{"compound": "gas-phase dissociative electron attachment e⁻ + Zr(MeCp)Me → Zr(MeCp)⁻ + CH3", "method": "PBE0-D3(BJ)//ωB97X-D3(BJ)", "remark": "not checked against measurements", "thermochemical threshold energy at 0 K [eV]": 2.34}
{"compound": "the gas-phase dissociative ionization e⁻ + Ir(OMe) → Ir + OCH3⁺ (rearranged) + 2 e⁻", "method": "ωB97M-V//ωB97X-D3(BJ)", "remark": "not checked against measurements", "thermochemical threshold energy at 0 K [eV]": 9.96}
{"compound": "gas-phase ion-pair formation e⁻ + Hf(OiPr) → Hf⁺ + OiPr⁻ + e⁻", "method": "ωB97M-V//ωB97X-D3(BJ)", "remark": "not checked against measurements; spin-contaminated; an atom's spin-orbit lowering may be too small", "thermochemical threshold energy at 0 K [eV]": 9.98}
{"compound": "gas-phase dissociative electron attachment e⁻ + ZnMe(SiMe3) → Zn(SiMe3) + CH3⁻", "method": "B2GP-PLYP-D3(BJ)//ωB97X-D3(BJ)", "remark": "not checked against measurements", "thermochemical threshold energy at 0 K [eV]": 2.93}
{"compound": "I⁻ formation from gaseous InHI₂ by electron-induced ion-pair dissociation, leaving InHI⁺", "method": "r2SCAN-D4//ωB97X-D3(BJ)", "remark": "not checked against measurements", "thermochemical threshold energy at 0 K [eV]": 6.91}
{"compound": "gas-phase Ni(CO)(OH₂)⁺ production via e⁻ + Ni(CO)₂(OH₂) → Ni(CO)(OH₂)⁺ + CO + 2e⁻", "method": "ωB97M-V//ωB97X-D3(BJ)", "remark": "not checked against measurements; unsure, as CCSD(T) disagrees; the double hybrid and the other functionals disagree", "thermochemical threshold energy at 0 K [eV]": 7.38}
{"compound": "gas-phase dissociative electron attachment e⁻ + AlH2(OSiMe3) → AlH2 + OSiMe3⁻", "method": "ωB97M-V//ωB97X-D3(BJ)", "remark": "not checked against measurements", "thermochemical threshold energy at 0 K [eV]": 2.93}
{"compound": "dissociative electron attachment to gas-phase CHF=CH giving F⁻ + C₂H₂", "system": "parent molecule: 2-fluorovinyl radical", "method": "PBE0-D3(BJ)//ωB97X-D3(BJ)", "remark": "not checked against measurements", "thermochemical threshold energy at 0 K [eV]": -1.03}
{"compound": "CF₂I⁺ formation from an isolated CF₂ICF₂I molecule (e⁻ + CF₂ICF₂I → CF₂I + CF₂I⁺ + 2e⁻)", "system": "parent molecule: tetrafluoro-1,2-diiodoethane", "method": "B2GP-PLYP-D3(BJ)//ωB97X-D3(BJ)", "remark": "this method's mean absolute error is over its lab check's limit", "thermochemical threshold energy at 0 K [eV]": 11.64}
{"compound": "gas-phase dissociative ionization e⁻ + Zn(OH)(Me-amd) → Zn(Me-amd) + OH⁺ + 2 e⁻", "system": "Me-amd: N,N'-dimethylacetamidinato", "method": "ωB97M-V//ωB97X-D3(BJ)", "remark": "not checked against measurements", "thermochemical threshold energy at 0 K [eV]": 17.24}
{"compound": "the gas-phase dissociative ionization e⁻ + WH2Cl → WH2 + Cl⁺ + 2 e⁻", "method": "r2SCAN-D4//ωB97X-D3(BJ)", "remark": "not checked against measurements", "thermochemical threshold energy at 0 K [eV]": 17.54}
{"compound": "gas-phase dissociative ionization e⁻ + Se(OH)(OMe) → Se(OH) + OCH3⁺ (rearranged) + 2 e⁻", "method": "B2GP-PLYP-D3(BJ)//ωB97X-D3(BJ)", "remark": "not checked against measurements", "thermochemical threshold energy at 0 K [eV]": 9.58}
{"compound": "F⁻ formation from gaseous MnF₂ by electron-induced ion-pair dissociation, leaving MnF⁺", "method": "B2GP-PLYP-D3(BJ)//ωB97X-D3(BJ)", "remark": "not checked against measurements", "thermochemical threshold energy at 0 K [eV]": 10.17}
{"compound": "the gas-phase dissociative ionization e⁻ + TeOF → TeF⁺ + O + 2 e⁻", "method": "r2SCAN-D4//ωB97X-D3(BJ)", "remark": "not checked against measurements", "thermochemical threshold energy at 0 K [eV]": 13.25}
{"compound": "gas-phase dissociative electron attachment e⁻ + tBuCOOH → CH3C(CH2)(CH3)C(O)OH⁻ (rearranged) + H", "system": "parent molecule: pivalic acid", "method": "PBE0-D3(BJ)//ωB97X-D3(BJ)", "remark": "not checked against measurements", "thermochemical threshold energy at 0 K [eV]": 1.28}
{"compound": "gas-phase ion-pair formation e⁻ + BH2Me → BHMe⁺ + H⁻ + e⁻", "method": "r2SCAN-D4//ωB97X-D3(BJ)", "remark": "not checked against measurements", "thermochemical threshold energy at 0 K [eV]": 10.67}
{"compound": "gas-phase dissociative electron attachment e⁻ + MoMeF3 → MoF3 + CH3⁻", "method": "CCSD(T)//ωB97X-D3(BJ)", "remark": "not checked against measurements", "thermochemical threshold energy at 0 K [eV]": 2.19}
{"compound": "H⁻ formation from gaseous PHBr by electron-induced ion-pair dissociation, leaving PBr⁺", "method": "r2SCAN-D4//ωB97X-D3(BJ)", "remark": "not checked against measurements", "thermochemical threshold energy at 0 K [eV]": 11.40}
{"compound": "gas-phase reaction e + PBr₃ → PBr₂ + Br⁺ + 2e", "method": "CCSD(T)//ωB97X-D3(BJ)", "remark": "not checked against measurements", "thermochemical threshold energy at 0 K [eV]": 14.18}
{"compound": "gas-phase EI fragmentation PH(NH₂) + e⁻ → [P(NH₂)]⁺ + H + 2e⁻", "method": "CCSD(T)//ωB97X-D3(BJ)", "remark": "not checked against measurements; a structure keeps a stray imaginary mode", "thermochemical threshold energy at 0 K [eV]": 10.69}
{"compound": "gas-phase dissociative ionization e⁻ + C2F5CH=CH2 → CF3CF2CHCH⁺ (rearranged) + H + 2 e⁻", "system": "parent molecule: 3,3,4,4,4-pentafluoro-1-butene", "method": "PBE0-D3(BJ)//ωB97X-D3(BJ)", "thermochemical threshold energy at 0 K [eV]": 13.04}
{"compound": "F⁻ formation from gaseous GeF₂(NH₂)₂ by electron-induced ion-pair dissociation, leaving GeF(NH₂)₂⁺", "method": "B2GP-PLYP-D3(BJ)//ωB97X-D3(BJ)", "remark": "not checked against measurements", "thermochemical threshold energy at 0 K [eV]": 9.28}
{"compound": "gas-phase dissociative electron attachment e⁻ + SnCl3(OPh) → SnCl2(OPh)⁻ + Cl", "method": "B2GP-PLYP-D3(BJ)//ωB97X-D3(BJ)", "remark": "not checked against measurements", "thermochemical threshold energy at 0 K [eV]": -0.64}
{"compound": "gas-phase ion-pair formation e⁻ + GaHMe2 → GaHMe⁺ + CH3⁻ + e⁻", "method": "r2SCAN-D4//ωB97X-D3(BJ)", "remark": "not checked against measurements", "thermochemical threshold energy at 0 K [eV]": 9.65}